{"compound": "Ni(acac)2 adsorbed on Ni/Si-terminated NiSi(111) precovered with 7.8 Ni per nm²", "system": "1.54 nm² cell, acac: acetylacetonate", "method": "rev-vdW-DF2", "shortest bond from adsorbate Ni to surface Si [Å]": 2.73, "shortest bond from adsorbate Ni to surface Ni [Å]": 2.75, "shortest bond from adsorbate C to surface Ni [Å]": 2.08, "shortest bond from adsorbate O to surface Ni [Å]": 1.99, "longest C-C bond length within the adsorbate [Å]": 1.50, "longest Ni-O bond length within the adsorbate [Å]": 1.87}